We ran LAK on r2SCAN geometries on an O atom (bonded to 3 In at 2.06 to 2.13 Å) in amorphous InGaZnO4 (cooled at 270 K/ps) (defect-free, quenched sample 2) (remark: such values missed their lab check; a learned potential made the glass) and found that its ¹⁷O QCC (C_Q) is 3.20 MHz.